r2SCAN gives an In atom (bonded to 5 O; 3.14 Å from the defect) at an O vacancy holding one H (charge -1; as H on metal; the missing O was bonded to 2 Ga and 1 Zn; nearest metals Ga at 1.4 Å, Ga at 1.4 Å, Zn at 1.9 Å, Ga at 3.8 Å and In at 3.8 Å) in low-density a-InGaZnO₄ (ρ = 5.24 g/cm³) (remark: such values missed their lab check, which had only other elements; a learned potential made the glass; metals trap two of the electrons, and in HSE06 such forms are almost never as stable as charge +1) a ¹¹⁵In C_Q of 169 MHz and a η (EFG) of 0.88.
HSE06//r²SCAN+rVV10 gives α-cristobalite SiO2(101) with 4.9 single silanols per nm² (1.63 nm² cell) a vacuum-referenced valence-band maximum (VBM) of the slab of -9.16 eV and a conduction band edge position of the slab vs. vacuum of -1.40 eV.